Simulation summary

LDA gives an ultrathin sheet of orthorhombic Sn₃ZnO₄ (tin zinc oxide) [Amm2, orthorhombic] (2-layer) a hole effective mass (harmonic mean over directions) of 1.133 m₀. vdW-DF-C09 gives ZnCd3Ge4N8 [P1] a hole effective mass (harmonic mean over directions) of 1.248 m₀. r2SCAN+D3(BJ) predicts that an ultrathin sheet of trigonal GeGaSbSe [P3m1, trigonal] (2-layer) has a hole effective mass (harmonic mean over directions) of 0.153 m₀. vdW-DF3-opt1 predicts that monoclinic K₆H₄ClF [C2/m, monoclinic] (remark: doubtful) has a hole effective mass (harmonic mean over directions) of 2.745 m₀. PBEsol predicts that orthorhombic SrAu₂SnS₄ (strontium gold tin sulfide) [I222, orthorhombic] has a hole effective mass (harmonic mean over directions) of 0.504 m₀. LDA predicts that monoclinic Cd₆Te₃S₂Se [Cm, monoclinic] has a hole effective mass (harmonic mean over directions) of 0.134 m₀. WC predicts that Cu2TeSe3 [Cc] (remark: doubtful) has a hole effective mass (harmonic mean over directions) of 0.900 m₀. r2SCAN+D4+SOC predicts that monoclinic In₄AlP₂As₃ [Cm, monoclinic] has a hole effective mass (harmonic mean over directions) of 0.141 m₀. r2SCAN+rVV10 gives hexagonal FrMnBr₃ (francium manganese bromide) [P6₃/mmc, hexagonal] (remark: not the ground state; doubtful) a hole effective mass (harmonic mean over directions) of 1.348 m₀. r2SCAN predicts that monoclinic K₂PbSeTe [P2₁/m, monoclinic] has a hole effective mass (harmonic mean over directions) of 0.708 m₀. rev-vdW-DF2 predicts that Y2S2Se [Immm] (remark: doubtful) has a hole effective mass (harmonic mean over directions) of 0.662 m₀. r2SCAN gives trigonal Cs₃ClBr₂ [P3̄m1, trigonal] (remark: doubtful) a hole effective mass (harmonic mean over directions) of 2.345 m₀. r2SCAN+D3(BJ)-ATM predicts that monoclinic CaP₄ (calcium phosphide) [P2₁/c, monoclinic] has a hole effective mass (harmonic mean over directions) of 0.569 m₀. BEEF-vdW gives NaAuPbSe2 [P2/c] a hole effective mass (harmonic mean over directions) of 0.549 m₀. rVV10 predicts that monoclinic Sc₂Sb₂Se₃S₃ [Pm, monoclinic] has a hole effective mass (harmonic mean over directions) of 0.567 m₀, a Voigt–Reuss–Hill shear modulus of 16.52 GPa, an isotropic Young's modulus in the Voigt–Reuss–Hill (VRH) scheme of 42.87 GPa, a maximum phonon frequency at Γ (simulation cell) of 283.8 cm^-1, an E_mix (ref. ScSbSe₃ and ScSbS₃, both P21/m) of 10.25 meV per atom and a Poisson's ratio (Hill) of 0.298. LDA predicts that rhombohedral ordered Hf₀.₂₅Zr₀.₇₅S₂ [R3̄m, rhombohedral] has a hole effective mass (harmonic mean over directions) of 0.641 m₀, a Voigt–Reuss–Hill shear modulus of 19.51 GPa, an isotropic Young's modulus in the Voigt–Reuss–Hill (VRH) scheme of 50.57 GPa, a C11 of 146.5 GPa and a C12 of 31.08 GPa. mTASK gives NaAg4Cl5 [I4/mmm] a hole effective mass (harmonic mean over directions) of 0.830 m₀. PBEsol gives Ga4AlP4Sb [Cm] (remark: doubtful) a hole effective mass (harmonic mean over directions) of 0.281 m₀. MS-B86bl predicts that monoclinic Sb₄O₂S₂TeSe [Cm, monoclinic] (remark: doubtful) has a hole effective mass (harmonic mean over directions) of 0.356 m₀. r2SCAN predicts that monoclinic ordered GaP₀.₅As₀.₅ [P2₁/m, monoclinic] has a hole effective mass (harmonic mean over directions) of 0.186 m₀. PBEsol gives tetragonal SiGe₄C₃ [I4̄2m, tetragonal] (remark: doubtful: the gap is so narrow that the bands may be inverted) a hole effective mass (harmonic mean over directions) of 0.252 m₀. r2SCAN+rVV10 gives orthorhombic Mg₂HgZn₂Te₅ (magnesium mercury zinc telluride) [Imm2, orthorhombic] a hole effective mass (harmonic mean over directions) of 0.384 m₀. r2SCAN+SOC predicts that tetragonal SrCu₂SiS₄ [I4̄2m, tetragonal] has a hole effective mass (harmonic mean over directions) of 0.765 m₀. LDA predicts that orthorhombic Cu₂SiSeTe₂ [Cmc2₁, orthorhombic] has a hole effective mass (harmonic mean over directions) of 0.498 m₀.